First-principles data

Q: What does GGA-PBE give for Pb6SnSe7 (R-3) (remark: doubtful: the gap is so narrow that the bands may be inverted)?
A: The electron effective mass is 0.12 m_0.

Q: What does GGA-PBE give for AgSbS2 (R3m)?
A: The electron effective mass is 0.17 m_0.

Q: What does GGA-PBEsol give for CdHgZn3S5 (R3m) (under biaxial strain of -1.6% in the (0001) plane)?
A: The electron effective mass is 0.12 m_0.

Task: estimate the GGA-PBE result for ordered Mg0.75Zn0.25O (C2/m) ([100]–[010] shear strain: +6.75%).
Answer: electron effective mass 0.31 m_0

Q: What does GGA-PBEsol give for CsZnF3 (Pm-3m)?
A: The electron effective mass is 0.39 m_0.

Task: estimate the PBE+D3(BJ) result for ordered AlSe0.5S0.5 (R3m).
Answer: electron effective mass 0.47 m_0

Task: estimate the r²SCAN result for InGa5N6 (P3m1).
Answer: electron effective mass 0.16 m_0

Q: What does GGA-PBEsol give for a 2D sheet of PbSe (both in-plane lattice constants changed by +1.2%)?
A: The electron effective mass is 0.12 m_0.

Task: estimate the GGA-PBE result for GaScO3 (C2/m).
Answer: electron effective mass 0.43 m_0

Task: estimate the MS2 result for ordered AlAs0.5Sb0.5 (R3m).
Answer: electron effective mass 0.13 m_0

Q: What does r2SCAN+D3(BJ) give for ordered KCl0.5Br0.5 (R-3m) (under biaxial strain of +0.5% in the (0001) plane)?
A: The electron effective mass is 0.41 m_0.

Task: estimate the GGA-PBEsol result for Hf2ZrGeO8 (Amm2).
Answer: electron effective mass 0.73 m_0

Q: What does LAK give for BaPbZr2O6 (Pmm2) (+0.8% axial strain in the [001] direction)?
A: The electron effective mass is 0.71 m_0.

Task: estimate the GGA-PBE result for Sc5InN6 (Cmmm) (under biaxial strain of -1% in the (100) plane).
Answer: electron effective mass 0.27 m_0

Task: estimate the GGA-PBEsol result for Hf2SnGeO8 (Cmmm).
Answer: electron effective mass 0.34 m_0

Task: estimate the r2SCAN+SOC result for YGa2AlN4 (R3m).
Answer: electron effective mass 0.39 m_0

Task: estimate the GGA-PBE result for AlNbC2 (P63mc) (remark: doubtful: the gap is so narrow that the bands may be inverted).
Answer: electron effective mass 0.36 m_0

Q: What does GGA-PBE give for CaPbHf2O6 (P4/mmm) (remark: doubtful)?
A: The electron effective mass is 0.67 m_0.

Task: estimate the mBJ result for ordered CdTe0.75Se0.25 (P-43m).
Answer: electron effective mass 0.15 m_0

Q: What does PBE+D3 give for ordered Si2.5Ge0.5N4 (Pm) (under biaxial strain of +3% in the (001) plane)?
A: The electron effective mass is 0.51 m_0.

Q: What does GGA-PBEsol give for B-Nb2O5 (C2/c)?
A: The electron effective mass is 1.20 m_0.
In experiments on Nb2O5 (phase not stated), the electron mass is 3 m_e (density-of-states).

Q: What does GLLB-SC give for HfTi3O8 (C222)?
A: The electron effective mass is 0.93 m_0.

Task: estimate the r²SCAN result for a 2D sheet of ZrPI (both in-plane lattice constants changed by +2%).
Answer: electron effective mass 0.67 m_0

Task: estimate the optB88-vdW result for ordered Ge0.5Si0.5O2 (C2) (+1.2% axial strain in the [100] direction).
Answer: electron effective mass 1.47 m_0

Q: What does GGA-PBEsol give for HfGe2SiO8 (Pmmm)?
A: The electron effective mass is 0.34 m_0.

Task: estimate the r²SCAN result for WMoO6 (Amm2) (+1.5% uniaxial strain along [010]).
Answer: electron effective mass 0.49 m_0

Task: estimate the DFT-LDA result for Cd2MgSSe2 (I-4m2).
Answer: electron effective mass 0.11 m_0

Task: estimate the GGA-PBE result for AlNO4 (P63mc).
Answer: electron effective mass 0.71 m_0

Q: What does GGA-PBE give for SnWO5 (Pm) (+2.25% biaxial strain in (010), no Poisson relaxation)?
A: The electron effective mass is 0.40 m_0.

Task: estimate the DFT-LDA result for FeGa3 (P42/mnm) (in the OsGa3 lattice) (remark: doubtful).
Answer: electron effective mass 1.69 m_0

Q: What does r²SCAN give for LaBiAl2O6 (P42/mcm)?
A: The electron effective mass is 0.49 m_0.

Task: estimate the GGA-PBE result for CdMgGe2O6 (R3).
Answer: electron effective mass 0.25 m_0